Simulation summary

With PBEsol, we obtain for La at the Sr position (La_{Sr}) in SrPt2Si (strontium platinum silicide) in P3212, trigonal (1 out of 9) a ΔE_sub of -0.59 eV.
With PET-OMat-S (machine-learned potential), we obtain for Fe at the Mn position (Fe_{Mn}) in MnAl12 intermetallic in Im-3, cubic (1 out of 4) a ΔE_sub of 0.24 eV.
Calculations on Rh at the Sn position (Rh_{Sn}) in alpha-SnS (1 out of 16) with MACE-MPA-0 (machine-learned potential) yield a ΔE_sub of 1.52 eV.
With PBEsol, we obtain for Si at the Al position (Si_{Al}) in NbNiAl2 intermetallic in P4/mmm, tetragonal (1 out of 16) a ΔE_sub of 0.06 eV.
Calculations on Zn at the Cu position (Zn_{Cu}) (next to 8 Al and 2 Ru) in RuIrCu2Al8 intermetallic in P422, tetragonal (1 out of 8) with PBEsol yield a ΔE_sub of 0.42 eV.
With GAM, we obtain for Ge substituting for Ga (5-fold site) in Ca2CuGa3Al4 in C222 (1 in 9) a ΔE_sub of 0.40 eV.
With PBEsol, we obtain for Li at the Sn position (Li_{Sn}) (site 1 of 3) in AuSn4Sb3 (gold tin antimonide) in Pmn21, orthorhombic (1 out of 16) a ΔE_sub of -0.62 eV.
Calculations on Pb at the Ta position (Pb_{Ta}) in TaNbW4 intermetallic in P-3m1, trigonal (1 out of 6) with PET-OMAD-S (machine-learned potential) yield a ΔE_sub of 2.99 eV.
With HSE06, we obtain for Be at the Si position (Be_{Si}) in wurtzite-stannite Cu2HgSiS4 (1 out of 4) (remark: doubtful: it includes the strain energy of another functional's geometry) a ΔE_sub of 1.74 eV.
Calculations on vanadium at the Ta position in Hf2TaMoSi2 (hafnium tantalum molybdenum silicide) in Pmc21, orthorhombic (1 out of 4) with HSE06 yield a ΔE_sub of 0.07 eV.
With PBEsol+D3(BJ), we obtain for As at the Te position (As_{Te}) (4-fold site) in AuInTe2 (gold indium telluride) in P21, monoclinic (1 out of 16) (remark: doubtful: it includes the strain energy of another functional's geometry) a ΔE_sub of 0.51 eV.
Calculations on Ir at the Co position (Ir_{Co}) (next to 8 Co and 4 Cr) in CrCo3 intermetallic in P4/mmm, tetragonal (1 out of 24) with r2SCAN (remark: doubtful) yield a ΔE_sub of -1.08 eV.
Calculations on Pb at the Ir position (Pb_{Ir}) in A15 Nb3Ir (1 out of 8) with PBEsol yield a ΔE_sub of 2.41 eV.
Calculations on Cu at the Zn position (Cu_{Zn}) in BeZnS2 (beryllium zinc sulfide) in Pna21, orthorhombic (1 out of 8) with HSE06 yield a ΔE_sub of 2.00 eV.
With PBEsol, we obtain for Au at the Ru position (Au_{Ru}) (8-fold site) in NbRu2RhAl2 intermetallic in P4mm, tetragonal (1 out of 8) (remark: doubtful) a ΔE_sub of 0.40 eV.
With PBEsol+D3(BJ)-ATM, we obtain for N substituting for O (next to 2 Sc and 1 W) in Sc2WBiO8 in Cmmm (1 in 16) a ΔE_sub of 4.90 eV.
Calculations on Te substituting for Si (site 2 of 2) in alpha-Si3N4 in P31c (1 in 12) with r2SCAN+D3(BJ)-ATM yield a ΔE_sub of 8.56 eV.
With r2SCAN, we obtain for W at the Ge position (W_{Ge}) in thortveitite-type Sc2Ge2O7 in C2/m, monoclinic (1 out of 6) (remark: doubtful: two programs disagree under PBEsol) a ΔE_sub of 1.22 eV.
Calculations on Cd at the In position (Cd_{In}) in InAl3P4 (indium aluminum phosphide) in R3m, rhombohedral (1 out of 4) with PBEsol yield a ΔE_sub of 0.86 eV.
With r2SCAN, we obtain for B substituting for Zn in Cs3ZnH5 in I4/mcm (1 in 4) a ΔE_sub of 0.85 eV.
Calculations on Ni substituting for Zn (site 1 of 3) in Sr2Pt3Zn4In in C222 (1 in 12) with LDA (remark: doubtful: it includes the strain energy of another functional's geometry) yield a ΔE_sub of 0.96 eV.
Calculations on Pd substituting for Ni in NiAl3 in Pnma (1 in 8) with r2SCAN yield a ΔE_sub of -0.16 eV.
Calculations on Bi at the Se position (Bi_{Se}) (next to 3 Li, 2 Mn and 1 Sc) in Li2ScMnSe4 (lithium scandium manganese selenide) in P2/m, monoclinic (1 out of 16) with PBEsol yield a ΔE_sub of 2.10 eV.
Calculations on Sc at the Nb position (Sc_{Nb}) (7-fold site) in Nb5Te4 (niobium telluride) in I4/m, tetragonal (1 out of 15) with vdW-DF2 (remark: doubtful: it includes the strain energy of another functional's geometry) yield a ΔE_sub of -4.84 eV.
Calculations on Sr substituting for Ca in orthorhombic CaTiO3 in Pnma (1 in 8) with PET-OMat-S (machine-learned potential) yield a ΔE_sub of 0.22 eV.
With PET-OMat-S (machine-learned potential), we obtain for Ir at the Si position (Ir_{Si}) (site 1 of 3) in β′-Mg9Si5 (1 out of 10) a ΔE_sub of -0.32 eV.
With PBEsol, we obtain for Pb at the Al position (Pb_{Al}) in Ta3Al2C (tantalum aluminum carbide) in P4132, cubic (1 out of 8) (remark: doubtful) a ΔE_sub of 2.30 eV.
With HSE06, we obtain for Si at the Ge position (Si_{Ge}) in SrAuCuGe2 (strontium gold copper germanide) in I-4m2, tetragonal (1 out of 10) a ΔE_sub of 0.03 eV.
Calculations on S substituting for Te (12-fold site) in Pd20Te7 in R-3 (1 in 14) with r2SCAN (remark: doubtful: it includes the strain energy of another functional's geometry) yield a ΔE_sub of 1.06 eV.
Calculations on Sb at the Te position (Sb_{Te}) (site 4 of 7) in Cd2Hg4ZnTe7 (cadmium mercury zinc telluride) in Cm, monoclinic (1 out of 21) with HSE06 yield a ΔE_sub of 1.93 eV.
With PBEsol, we obtain for Cl at the C position (Cl_{C}) (site 1 of 4) in Hf5ZrC4N2 in P3m1, trigonal (1 out of 16) a ΔE_sub of 2.68 eV.
Calculations on Bi substituting for Si (next to 1 Ir, 4 Ni and 4 Pd) in IrPdNi2Si2 in P4mm (1 in 8) with r2SCAN+SOC (remark: doubtful: it includes the strain energy of another functional's geometry) yield a ΔE_sub of 3.21 eV.